Simulation summary

PBEsol (partly with r2SCAN force constants) + T-matrix run on 3C-SiC (F4̄3m), Ir at the Si position (Ir_Si), q = +1 (remark: not checked against measurements; the defect's scattering is probably a little low; a charged defect's resonance can depend on the cell's size; from a small supercell, whose images affect the defect strongly) finished: lowest-lying phonon scattering resonance frequency, phase-shift derived, sharp or broad = 3.3 THz
HSE06 (partly with r2SCAN force constants) + T-matrix run on cubic BAs, F at the As position (F_As), spin-1/2 defect with net charge -1, F in an off-center position (remark: not checked against measurements; leaves out scattering by the defect's spin or reorientation) finished: lowest-lying phonon scattering resonance frequency, phase-shift derived, sharp or broad = 3.7 THz
PBEsol (partly with r2SCAN force constants) + T-matrix run on AlN, Ni at the Al position (Ni_Al), -2 charge state with 1 unpaired e⁻ (remark: not checked against measurements; the defect's scattering is probably a little low; a charged defect's resonance can depend on the cell's size; leaves out scattering by the defect's spin or reorientation; sensitive to a small gap between the defect's levels) finished: lowest-lying phonon scattering resonance frequency, phase-shift derived, sharp or broad = 2.8 THz
r2SCAN + T-matrix run on α-Al₂O₃, As at the Al position (As_Al), q = -2, As displaced from the lattice site after relaxation (remark: not checked against measurements; the defect's scattering is probably a little low; a charged defect's resonance can depend on the cell's size) finished: lowest-lying phonon scattering resonance frequency, phase-shift derived, sharp or broad = 4.0 THz
r2SCAN + T-matrix run on monoclinic Ga₂O₃, vanadium at the Ga position, octahedrally coordinated Ga site, q = +2 (remark: not checked against measurements; the defect's scattering is probably a little low; a charged defect's resonance can depend on the cell's size; the change in the bonds probably reaches beyond the atoms calculated) finished: lowest-lying phonon scattering resonance frequency, phase-shift derived, sharp or broad = 3.1 THz
HSE06 (partly with r2SCAN force constants) + T-matrix run on MgO, Pd at the Mg position (Pd_Mg), uncharged, 2 unpaired e⁻ (remark: not checked against measurements; leaves out scattering by the defect's spin or reorientation) finished: lowest-lying phonon scattering resonance frequency, phase-shift derived, sharp or broad = 5.1 THz
r2SCAN + T-matrix run on α-BeO, Ga at the Be position (Ga_Be), q = -1 (remark: not checked against measurements; the defect's scattering is probably a little low; a charged defect's resonance can depend on the cell's size) finished: lowest-lying phonon scattering resonance frequency, phase-shift derived, sharp or broad = 3.2 THz
HSE06 (partly with r2SCAN force constants) + T-matrix run on AlAs, Cr at the Al position (Cr_Al), charge state -1, 4 unpaired electrons (remark: not checked against measurements; the defect's scattering is probably a little low; a charged defect's resonance can depend on the cell's size; leaves out scattering by the defect's spin or reorientation; from a small supercell, whose images affect the defect strongly; the force constants are rough) finished: lowest-lying phonon scattering resonance frequency, phase-shift derived, sharp or broad = 1.3 THz
HSE06 (partly with r2SCAN force constants) + T-matrix run on cubic C (Fd3̄m), substitutional Mo dopant (Mo_C), uncharged, 2 unpaired e⁻ (remark: not checked against measurements; leaves out scattering by the defect's spin or reorientation; from a small supercell, whose images affect the defect strongly) finished: lowest-lying phonon scattering resonance frequency, phase-shift derived, sharp or broad = 5.2 THz
PBEsol (partly with r2SCAN force constants) + T-matrix run on Si, Al at an interstitial site (Alᵢ), +2 charge state with 1 unpaired e⁻ (remark: not checked against measurements; leaves out scattering by the defect's spin or reorientation) finished: lowest-lying phonon scattering resonance frequency, phase-shift derived, sharp or broad = 6.3 THz
HSE06 (partly with r2SCAN force constants) + T-matrix run on zinc-blende InP (F-43m), Al on In's site, neutral (remark: not checked against measurements) finished: lowest-lying phonon scattering resonance frequency, phase-shift derived, sharp or broad = 3.2 THz
PBEsol (partly with r2SCAN force constants) + T-matrix run on beta-Si₃N₄, P at the N position (P_N), P at the 6h N site, relaxed off-centre, charge -2 (remark: not checked against measurements; the defect's scattering is probably a little low; a charged defect's resonance can depend on the cell's size; this method makes the pure crystal's conductivity far too high) finished: lowest-lying phonon scattering resonance frequency, phase-shift derived, sharp or broad = 4.4 THz
HSE06 (partly with r2SCAN force constants) + T-matrix run on c-BN, Mg at an interstitial site (Mgᵢ), neutral charge state (remark: not checked against measurements; from a small supercell, whose images affect the defect strongly) finished: lowest-lying phonon scattering resonance frequency, phase-shift derived, sharp or broad = 7.2 THz
HSE06 (partly with r2SCAN force constants) + T-matrix run on bixbyite In₂O₃, V_In, -3 charge state, on the C2 indium site (remark: not checked against measurements; the defect's scattering is probably a little low; a charged defect's resonance can depend on the cell's size; the change in the bonds probably reaches beyond the atoms calculated; a lower structure may have been missed; this charge state may not be the stable one) finished: lowest-lying phonon scattering resonance frequency, phase-shift derived, sharp or broad = 4.0 THz
HSE06 (partly with r2SCAN force constants) + T-matrix run on GaAs, Pd at the Ga position (Pd_Ga), q = -1 (remark: not checked against measurements; the defect's scattering is probably a little low; a charged defect's resonance can depend on the cell's size; rough, as its electronic state depends on the k-points; rough, as an atom is too loosely held to be harmonic; the force constants are rough) finished: lowest-lying phonon scattering resonance frequency, phase-shift derived, sharp or broad = 0.74 THz
PBEsol (partly with r2SCAN force constants) + T-matrix run on GaN, Y at the Ga position (Y_Ga), neutral charge state (remark: not checked against measurements; from a small supercell, whose images affect the defect strongly) finished: lowest-lying phonon scattering resonance frequency, phase-shift derived, sharp or broad = 3.1 THz
r2SCAN + T-matrix run on rhombohedral ZnInGaO₄ (R3m), Ag at the In position (Ag_In), ordered structure, neutral charge state, 2 unpaired electrons (remark: not checked against measurements; leaves out scattering by the defect's spin or reorientation; the change in the bonds probably reaches beyond the atoms calculated; the real, disordered material conducts heat much less well) finished: lowest-lying phonon scattering resonance frequency, phase-shift derived, sharp or broad = 3.4 THz
r2SCAN + T-matrix run on InAs, Zn at an interstitial site (Znᵢ), q = +2 (remark: not checked against measurements; the defect's scattering is probably a little low; a charged defect's resonance can depend on the cell's size; the host's gap nearly or wholly closes in this functional) finished: lowest-lying phonon scattering resonance frequency, phase-shift derived, sharp or broad = 2.4 THz
r2SCAN + T-matrix run on zinc-blende GeSi (F-43m), Au on Si's site, ordered model, charge -1 (remark: not checked against measurements; rough, as its electronic state depends on the k-points; the real, disordered material conducts heat much less well; sensitive to a small gap between the defect's levels) finished: lowest-lying phonon scattering resonance frequency, phase-shift derived, sharp or broad = 1.5 THz
HSE06 (partly with r2SCAN force constants) + T-matrix run on Ge, substitutional O dopant (O_Ge), q = -1, S = 1/2, O displaced into an interstitial-vacancy-like configuration (remark: not checked against measurements; leaves out scattering by the defect's spin or reorientation; from a small supercell, whose images affect the defect strongly; rough, as an atom is too loosely held to be harmonic) finished: lowest-lying phonon scattering resonance frequency, phase-shift derived, sharp or broad = 1.5 THz
HSE06 (partly with r2SCAN force constants) + T-matrix run on monoclinic HfO₂ (P2₁/c), C at the Hf position (C_Hf), charge state -4, C relaxed off-center, resembling an interstitial–vacancy pair (remark: not checked against measurements; the defect's scattering is probably a little low; a charged defect's resonance can depend on the cell's size; the host's anharmonic force constants fit less well than usual) finished: lowest-lying phonon scattering resonance frequency, phase-shift derived, sharp or broad = 3.0 THz
r2SCAN + T-matrix run on zinc-blende BP, C at an interstitial site (Cᵢ), neutral charge state (remark: not checked against measurements) finished: lowest-lying phonon scattering resonance frequency, phase-shift derived, sharp or broad = 5.1 THz